Calculations on SrCa2F6 (space group I4/mmm) (biaxially strained by +1% in the (001) plane) with PBE yield a lattice parameter a of 4.013 Å, a unit cell dimension c of 16.86 Å, a mass per unit volume of 3.447 g cm⁻³, a mean NN distance of 2.433 Å, a min. F–1NN distance of 2.422 Å and a d_max from F to its first coordination shell of 2.989 Å. With LDA, we obtain for HfRu2IrO8 (space group C2/m) a near-Fermi-level density of states (DOS, window half-width ≈ 0.4 eV) of 0.599 states/eV per atom. Calculations on Zn3GeO4 (space group R3m) (+0.5% biaxial strain in the (0001) plane) with rev-vdW-DF2 (remark: doubtful: the gap is so narrow that the bands may be inverted) yield a hole conductivity effective mass (directional harmonic mean) of 3.211 m_e. With MACE-MPA-0 (machine-learned potential), we obtain for Si2C3 (space group Imma) (at 9 GPa) (remark: doubtful: it relaxed to a cell whose proportions differ from the given one's by over 8%) a volume per atom of 8.8 Å^3/atom. Calculations on Zn4SSeTe2 (space group Pm) with PET-OMat-S+D3(BJ) (machine-learned potential) yield a volume per atom of 24.6 Å^3/atom. With PBEsol, we obtain for AgAl4 (space group I4/mmm) a near-Fermi-level density of states (DOS, window half-width ≈ 0.2 eV) of 0.326 states/eV per atom, an intraband plasma frequency ωp (isotropic average) of 9.134 eV, a bare in-plane plasma frequency ωp,ab of 9.884 eV, an intraband plasma frequency ωp (E ∥ c) of 7.409 eV, a ρ × λ (directional average) of 7.473 10⁻¹⁶ Ω m² and an in-plane ρλ product of 6.509 10⁻¹⁶ Ω m². With SevenNet-0 (machine-learned potential), we obtain for Co3Cu3Sn2 (space group Pmm2) (ε_[100] = +2.4%, uniaxial) a strain energy per atom of 2.095 meV/atom and an applied uniaxial stress (σ > 0 for tension) of 1.996 GPa. With r²SCAN, we obtain for TaVMoO8 (space group Cm) ([001] axis strained by +2%, remaining dimensions unchanged) a calculated smallest direct gap of 1.854 eV. Calculations on Cu2AuIn (space group F-43m) (at 16 GPa) with PBEsol+D3(BJ) yield a volume per atom of 13.6 Å^3/atom. Calculations on CoAuNi2Si4 (space group Pm) with GFN1-xTB (tight binding) (remark: doubtful: it relaxed to a cell whose proportions differ from the given one's by over 8%) yield a volume per atom of 14.2 Å^3/atom. With PBEsol, we obtain for ZrMoN2 (space group P-6m2) a near-Fermi-level density of states (DOS, window half-width ≈ 0.2 eV) of 0.409 states/eV per atom and an average vF of 4.611 10⁵ m/s. Calculations on CuAu-ordered AlInAs2 (space group P-4m2) (+1.6% uniaxial strain along [110], other dimensions held) with PET-OMAD-S (machine-learned potential) yield a lowest optical phonon frequency at Γ (imaginary shown as negative) of 64.12 cm^-1. Calculations on PbSnBi2 (space group P3m1) with MS2 (remark: doubtful) yield an average vF of 5.946 10⁵ m/s. With PBEsol, we obtain for Cd2Zn3S4Se (space group R3m) (at 1.5 GPa) a CBM effective mass of 0.13 m_e. Calculations on Hf6VSiC4 (space group P-6m2) (at the lattice parameters of Ti6VSiC4) with r²SCAN yield a spin polarization ratio near the Fermi energy of 17.79 %. With MACE-MPA-0 (machine-learned potential), we obtain for CdHgSe2 (space group P-4m2) a Debye temperature derived from elastic moduli of 151.9 K. Calculations on 33R-SiC (space group R3m) (ε_[1-100] = -0.5%, uniaxial) with PBE (remark: doubtful: the k-points may have missed a band edge, or a crossing of bands) yield a CBM effective mass of 0.50 m_e. In the lab, unstrained SiC (α, P63mc) shows an electron mass of 0.6 m_e (averaged effective mass). With PBEsol, we obtain for BaZnOS (space group Cmcm) (+2.4% biaxial strain in the (100) plane) a calculated smallest direct gap of 2.337 eV. Calculations on SiO2 (space group P6222) with HSE06@PBE yield a calculated electronic band gap of 7.53 eV. In the lab, SiO2 (phase not stated) shows a band gap of 8.95 eV. Calculations on AgCu3As4S4 (space group Pm) (-3% biaxial strain in the (001) plane) with PW91 yield a near-Fermi-level density of states (DOS, window half-width ≈ 0.4 eV) of 0.090 states/eV per atom. With PBEsol, we obtain for CsPbBr2I (space group Amm2) (+1.5% uniaxial strain along [100]) a CBM effective mass of 0.21 m_e. Calculations on KAgVO3 (space group Cmcm) with r²SCAN yield a largest on-site spin moment of 1.040 μB. Calculations on Al4Te2SeS (space group P3m1) (-1.5% biaxial strain in the (0001) plane) with CHGNet 0.3.0+D3(BJ) (machine-learned potential) yield a volume per atom of 24.8 Å^3/atom. Calculations on CaZnO2 (space group P-4m2) (+0.75% biaxial strain in the (001) plane) with PBE yield a calculated smallest direct gap of 1.918 eV.